{"compound": "triclinic ordered GaSe0.75S1.25", "space_group": "P1, no. 1", "system": "under biaxial strain of +1.2% in the (001) plane", "method": "DFT-LDA", "energy relative to the unstrained cell [meV/atom]": 1.229, "mean in-plane stress, positive in tension [GPa]": 0.743}
{"compound": "FrRb2TaO4", "space_group": "I-42m", "system": "+1% biaxial strain in the (001) plane", "method": "PET-MAD-S 1.6 (machine-learned potential)", "energy relative to the unstrained cell [meV/atom]": 0.548, "mean in-plane stress, positive in tension [GPa]": 0.400}
{"compound": "tetragonal NaAgGa2Te4", "space_group": "I-4, no. 82", "system": "under biaxial strain of -1.5% in the (001) plane", "method": "WC", "energy relative to the unstrained cell [meV/atom]": 1.363, "mean in-plane stress, positive in tension [GPa]": -0.463}
{"compound": "monoclinic InAlBP3", "space_group": "Cm, no. 8", "system": "uniaxial ε_[010] = +2.4%, ε⊥ = 0", "method": "PBEsol+D3", "energy relative to the unstrained cell [meV/atom]": 5.167, "uniaxial stress, positive in tension [GPa]": 3.635}
{"compound": "cubic AlN", "space_group": "F-43m, no. 216", "system": "uniaxial ε_[111] = +1.5%, ε⊥ = 0", "method": "PET-OMat-S (machine-learned potential)", "energy relative to the unstrained cell [meV/atom]": 3.099, "uniaxial stress, positive in tension [GPa]": 6.201}
{"compound": "K4InI3Br2", "space_group": "C2/m", "system": "+3% uniaxial strain along [010]", "method": "DFT (PBEsol)", "energy relative to the unstrained cell [meV/atom]": 3.230, "uniaxial stress, positive in tension [GPa]": 0.817}
{"compound": "Mg3ZnO4", "space_group": "C2/m", "system": "-1.5% biaxial strain in the (100) plane", "method": "DFT (PBEsol)", "energy relative to the unstrained cell [meV/atom]": 5.467, "mean in-plane stress, positive in tension [GPa]": -6.062}
{"compound": "orthorhombic CdBe4S2Se3", "space_group": "Imm2, no. 44", "system": "under uniaxial strain of +3% in the [010] direction", "method": "r2SCAN meta-GGA", "energy relative to the unstrained cell [meV/atom]": 5.774, "uniaxial stress, positive in tension [GPa]": 3.354}